Simulation summary

Formula, Case, Method, "qB(reacting Mo, TS) from Bader charge analysis [e]", "qB(reacting C, TS) from Bader charge analysis [e]", "qB(reacting H, TS) from Bader charge analysis [e]"
bare Mo(110), "reaction SiMe(NMe2)3 → C7H20N3Si* + H* (by C-H scission; SiMe(NMe2)3 = tris(dimethylamino)(methyl)silane), 1.12 nm² cell", r²SCAN+rVV10, 0.18, -1.02, -0.10